Simulation summary

EAM (force field) predicts that D022 TaPd3 (space group I4/mmm) (-1.5% biaxial strain in the (001) plane) (remark: doubtful: it relaxed to a cell whose proportions differ from the given one's by over 8%) has a lowest optical phonon at the zone centre (negative if imaginary) of 94.69 cm⁻¹.